Gd2(CN2)NBr (space group Cmmm, No. 65) | r²SCAN shifted to the HSE06 gap | refractive index along the a axis at 589 nm: 2.31 | real part of the refractive index for E ∥ b at 589 nm: 2.41 | RI at 589 nm (along c): 2.26
Cs2MnI2Cl2 (space group C2/m) | r²SCAN+U+rVV10 shifted to the HSE06 gap | real part of the refractive index at 589 nm with the electric field 3° off the a axis: 1.82 | principal refractive index at 589 nm (axis nearly normal to the ab plane): 1.86 | real part of the refractive index for E ∥ b at 589 nm: 1.88
K2NiCl5 (space group I4mm) | r²SCAN+U+rVV10 shifted to the HSE06 gap | real part of the refractive index at 589 nm with the electric field perpendicular to c: 1.43 | RI at 589 nm (along c): 1.33
CsRbPtTe2 (space group Imm2, No. 44) | r²SCAN+rVV10 shifted to the HSE06 gap | refractive index along the a axis at 589 nm: 3.41 | real part of the refractive index for E ∥ b at 589 nm: 2.83 | RI at 589 nm (along c): 2.24
NaCr(SO4)2 (space group C2/m) | r²SCAN+U shifted to the HSE06 gap | real part of the refractive index at 589 nm with the electric field 26° off the a axis: 1.68 | refractive index at 589 nm in a direction 9° from the b axis: 1.70 | 589 nm refractive index for polarization 25° off the c-axis: 1.70
C13H14N6O3 (space group P-1) | r²SCAN+rVV10 shifted to the HSE06 gap | real part of the refractive index at 589 nm with the electric field 12° off the a axis: 1.58 | refractive index at 589 nm in a direction 29° from the b axis: 1.80 | 589 nm refractive index for polarization 45° off the c-axis: 1.86
MgCd3Cl8 (space group R-3m) | r²SCAN+rVV10 shifted to the HSE06 gap | real part of the refractive index at 589 nm with the electric field perpendicular to c: 1.85 | RI at 589 nm (along c): 1.81
RaAgF4 (space group I4/mcm, No. 140) | r²SCAN shifted to the HSE06 gap | real part of the refractive index at 589 nm with the electric field perpendicular to c: 1.60 | RI at 589 nm (along c): 1.68